Calculated properties

DFT-r2SCAN predicts that a neutral Ge vacancy in GeSi7 [Pm] (32-atom cell) (remark: doubtful) has a net spin magnetic moment per cell of 2.003 μ_B.

SevenNet-l3i5 (machine-learned potential) predicts that trigonal MgZn5O6 [P31m, #157] has a cell volume per atom of 12.4 Å3/atom.

r2SCAN+D3(BJ) gives neutral H in an interstitial position in monoclinic WMoTe4 [P2_1/m, #11] (periodic cell with 24 atoms) a density of states within about 0.4 eV of the Fermi energy of 0.298 states/eV per atom.

DFT-r2SCAN gives rhombohedral Li2AgIn2 [R3m, #160] a density of states within about 0.4 eV of the Fermi energy of 0.202 states/eV per atom.